Simulation summary

Formula & Space group & Case & Theory & Remark & Nearest O–V separation [Å] & Separation of the oxygen atom from the closest ideal O-neighboring vanadium lattice site [Å] & Jump length of O [Å] \\
\hline
vanadium (V) & Im-3m & interstitial O diffusion, highest-energy TS for 3D migration, O neighbors: 4 V & DFT-r2SCAN & run without spin, though r2SCAN would give the crystal moments & 1.90 & 1.67 & 1.49 \\